h-BN (P63/mmc), C on B's site next to a vacancy of N, at the measured lattice, charge -1, spin 1/2, about C1 symmetry, nucleus: B with 2 N at 1.44 to 1.54 Å and 1 C at 1.71 Å, 1.71 Å from the atom with the most spin; r2SCAN on HSE06 geometries (remark: this charge is never the stable one); nuclear quadrupole coupling constant of ¹¹B 3.39 MHz; net spin within the atom's Voronoi cell 0.033 electrons